zinc-blende Si₀.₅Ge₀.₅, vacancy–P defect pair (V_Ge–P_Ge), an ordered alloy | HSE06 (remark: P_Ge–v_Ge(+1) can rearrange into a lower defect; P_Ge–v_Ge can rearrange into a lower defect; v_Ge(0) can rearrange into a lower defect) | binding energy (positive if they attract) (P_Ge(+1) + v_Ge(0) → P_Ge–v_Ge(+1)) 0.14 eV
alpha-quartz silicon(IV) oxide (space group P3₂21, no. 154), S–S defect pair (S_O–S_O) | PBE0 | binding energy (positive if they attract) (S_O(+1) + S_O(+1) → S_O–S_O(+2)) 0.78 eV | binding energy (positive if they attract) (S_O(0) + S_O(+1) → S_O–S_O(+1)) 0.75 eV | binding energy (positive if they attract) (S_O(0) + S_O(0) → S_O–S_O(0)) 0.05 eV
β-trisilicon tetranitride, C–C defect pair (C_Si–C_N) | HSE06 (remark: C_Si(-4) can rearrange into a lower defect; some electrons of C_Si(-4) may be the host's own; C_Si(-4) may not be converged) | binding energy (positive if they attract) (Fermi level at the conduction band's bottom) -0.72 eV
ordered Hf₀.₅Zr₀.₅O₂ (space group Pc, no. 7), La–Al defect pair (La_Hf–Al_Hf), an ordered alloy | HSE06 (remark: the host may rearrange around Al_Hf–La_Hf(+2); the host may rearrange around Al_Hf(+1); the host may rearrange around La_Hf(+2)) | binding energy (positive if they attract) (Fermi level at the host's own trapped hole's level) 1.30 eV
wurtzite ZnO (space group P63mc), In on Zn's site next to S on O's site | r2SCAN | binding energy (positive if they attract) (In_Zn(+1) + S_O(0) → In_Zn–S_O(+1)) -0.11 eV
gallium monophosphide, H–O defect pair (Hᵢ–O_P) | r2SCAN | binding energy (positive if they attract) (O_P(+1) + H_i(+1) → O_P–H_i(+2)) 0.49 eV | binding energy (positive if they attract) (O_P(+1) + H_i(-1) → O_P–H_i(0)) 2.03 eV
elemental silicon, O–Pt defect pair (Oᵢ–Pt_Si) | HSE06 | binding energy (positive if they attract) (Pt_Si(+1) + O_i(0) → Pt_Si–O_i(+1)) 0.33 eV | binding energy (positive if they attract) (Pt_Si(0) + O_i(0) → Pt_Si–O_i(0)) 0.64 eV | binding energy (positive if they attract) (Pt_Si(-1) + O_i(0) → Pt_Si–O_i(-1)) 0.56 eV
monoclinic HfO2 (space group P21/c), Zr on Hf's site next to interstitial F | HSE06 (remark: Zr_Hf–F_i can rearrange into a lower defect; F_i can rearrange into a lower defect) | binding energy (positive if they attract) (Zr_Hf(0) + F_i(-1) → Zr_Hf–F_i(-1)) 0.06 eV